{"compound": "calcium gallium antimonide (Ca5Ga2Sb)", "space_group": "I4/mcm", "method": "r2SCAN", "atomic volume [Å³ per atom]": 29.3}
{"compound": "Y4N2S3", "space_group": "C2/c", "method": "r2SCAN", "splitting of the top two valence bands [eV]": 0.14}
{"compound": "thallium lanthanum iodide (TlLaI)", "space_group": "R-3m", "method": "r²SCAN+rVV10", "in-plane electron effective mass m*_ab [m_e]": 0.65, "m_e* along c [m_e]": 0.71}
{"compound": "calcium gallium iridium oxide (Ca2GaIrO6)", "space_group": "P21/c", "method": "r2SCAN", "bulk modulus B_0 [GPa]": 181}
{"compound": "strontium copper cadmium antimonide (Sr3Cu2Cd2Sb4)", "space_group": "P-3m1", "method": "r²SCAN+rVV10", "CBM effective mass [m_e]": 0.61}
{"compound": "Y3RuGa3Si2", "space_group": "P-62m", "method": "r2SCAN", "main component V_zz of the EFG tensor at Ga [×10²¹ V/m²]": -11.3, "asymmetry parameter of the electric field gradient at Ga": 0.27, "abs(C_Q) for Ga [MHz]": 46.9, "highest-frequency Ga NQR line [MHz]": 23.7, "main component V_zz of the EFG tensor at Si [×10²¹ V/m²]": -3.69, "asymmetry parameter of the electric field gradient at Si": 0.00}
{"compound": "potassium zinc sulfide (K6ZnS4)", "space_group": "P63mc", "method": "r²SCAN+rVV10", "hole effective mass m_h* in the (001) plane [m_e]": 13, "hole effective mass along c [m_e]": 1.4}
{"compound": "silver aluminum sulfide (Ag9AlS6)", "space_group": "P1", "method": "HSE06", "calculated min. direct gap [eV]": 1.01, "calculated electronic band gap E_g with SOC included [eV]": 0.96}